Calculated properties

According to HSEsol, Pd9CuSn2 (P4/mmm) has a density of states within about 0.4 eV of the Fermi energy of 0.547 states/eV per atom.
At the r2SCAN level, a neutral missing copper atom (VCu) (site 1 of 3) in tetragonal copper sulfide (Cu5S4) (I-42m, tetragonal) (supercell of 36 atoms) shows a density of states within about 0.4 eV of the Fermi energy of 0.668 states/eV per atom.
According to HSE06, a tin substitutional on germanium (SnGe) in cubic yttrium iridium germanide (Y4Ir7Ge6) (Im-3m, cubic) (x_Sn = 8.33%) has a density of states within about 0.4 eV of the Fermi energy of 0.283 states/eV per atom.
At the HSE06 level, the neutral copper self-interstitial (Cu_i) in rhombohedral intermetallic BaCuZn2 (R-3m, rhombohedral) (supercell of 32 atoms) shows a density of states within about 0.4 eV of the Fermi energy of 0.471 states/eV per atom.